{"formula": "cubic BaZrO3", "sg": "Pm-3m", "case": "+2.4% uniaxial strain along [111], other dimensions held", "xc": "revPBE", "ΔE vs. the undeformed cell [meV atom⁻¹]": 6.880, "uniaxial stress (tension positive) [GPa]": 5.932}
{"formula": "monoclinic Ba2 La1 Nb1 O6", "sg": "C2/m", "xc": "DFT-PBEsol", "smallest first-neighbour distance of barium [Å]": 2.655, "largest Ba–ligand distance in the first coordination shell [Å]": 2.777}